Ca1 Cd1 Mo2 O8 (space group I-4, No. 82) | DFT (r2SCAN) | median energy of optical excitations 7.561 eV
Co1 Li1 N1 (space group Pmn2_1, No. 31), +4.5% biaxial strain in the (010) plane | LDA (VWN) | N(E) within ~0.2 eV of EF 0.598 states/eV per atom
Nb1 O7 Sc1 Y2 (space group Cmcm, No. 63) | optPBE-vdW (remark: doubtful: it includes the strain energy of another functional's geometry) | formation energy -3.5 eV per atom
F5 Ni1 Rb2 (space group P4/mmm, No. 123), no spin | DFT (r2SCAN) | volume per atom 18 Å³/atom
hexagonal La2O3, +3% shear strain between [1-100] and [0001] | r²SCAN+SOC | E_strain 2.986 meV/atom | tangential stress 1.947 GPa
C14H10N4O4 (space group P-1, No. 2), at 1 GPa | rVV10 | me* 3.31 m₀
ordered Ta1.5Nb1.5W2Mo2 (space group Amm2, No. 38), Amm2 order with 33% unlike pairs | DFT (PBEsol) | formation energy -0.1 eV per atom
HfSe3 (space group P21/m), -1% biaxial strain in the (001) plane | rev-vdW-DF2 | N(E) within ~0.2 eV of EF 0.166 states/eV per atom | E_strain 2.093 meV/atom | average in-plane stress (tensile positive) -1.198 GPa
Br1 Cl5 Cs2 Ge1 (space group I4mm, No. 107), +3% uniaxial strain along [001] | DFT (PBEsol) | harmonic average of the effective mass of holes over crystal directions 1.379 m₀ | E_strain 0.537 meV/atom | longitudinal stress in uniaxial tension (+) or compression (−) 0.363 GPa
CH3SiNO (space group Pnma, No. 62), at 4 GPa | r²SCAN+D3(BJ) | lowest zone-center optical phonon frequency (negative if imaginary) 81.56 cm-1
ordered Mg0.2Zn0.8O (space group Immm, No. 71), +2% biaxial strain in the (001) plane, other dimensions held | MACE-MPA-0+D3(BJ) (machine-learned potential) | E_strain 10.04 meV/atom | average in-plane stress (tensile positive) 7.780 GPa
Rh4CuZnGa2 (space group P4/mmm), P4/mmm order with 33% unlike pairs | PET-MAD-S 1.6 (machine-learned potential) | volume per atom 13 Å³/atom